Simulation summary

DFT (LDA) run on perovskite (SrTiO3)_8 containing 5 substitutional Zr at Ti positions, one SQS supercell, lattice and ions fully relaxed (remark: not checked against measurements) finished: ΔE vs. 0.375 SrTiO3 (perovskite) + 0.625 SrZrO3 (perovskite) = 78.1 meV per formula unit